When the (100) surface of CrFe2Pd8 (C2/m) (13.2 Å film) is calculated with PBEsol (remark: not the ground state), the WF is 4.47 eV.